MgVO3 (Cmcm), (010) surface, on: anion; r2SCAN+U; ΔE_H* (anion site) 0.31 eV
ZrMoO4 (P2/c), (110) surface, on: anion; r2SCAN+U; ΔE_H* (anion site) -0.80 eV
α-Gd₂Mo₃O₁₂(0 1 0) surface; r2SCAN+U; ΔE_H* (anion site) -0.37 eV
GdVO₄(1 0 0) surface (I4₁/amd, tetragonal), on: anion; r2SCAN+U; ΔE_H* (anion site) -0.01 eV